Computed values

Calculations on the Σ13 (431)[-111] symmetric tilt grain boundary in bcc Nb with r²SCAN yield a shortest Nb-Nb contact of 2.54 Å.